Calculated properties

1. CaAl2O4 (calcium monoaluminate) (P21): r²SCAN elastic stiffness constant C44 49.9 GPa, elastic stiffness constant C55 62.5 GPa, elastic stiffness constant C66 45.3 GPa, elastic stiffness constant C15 12.8 GPa, elastic stiffness constant C25 -2.3 GPa, elastic stiffness constant C35 5.8 GPa
2. LaMg2NbN4 (Pmn21), holes: r2SCAN with spin–orbit coupling max. power factor/τ (T = 300 K) 12 ×10¹⁰ W/(m K² s), max. power factor/τ (T = 600 K) 27 ×10¹⁰ W/(m K² s), max. power factor/τ (T = 900 K) 35 ×10¹⁰ W/(m K² s)